With r2SCAN, we obtain for Ca2LaY in #99 an elastic stiffness constant C11 of 50.6 GPa, an elastic stiffness constant C12 of 1.0 GPa, an elastic stiffness constant C13 of 18.4 GPa, an elastic stiffness constant C33 of 33.5 GPa, an elastic stiffness constant C44 of 20.3 GPa and an elastic stiffness constant C66 of 7.8 GPa.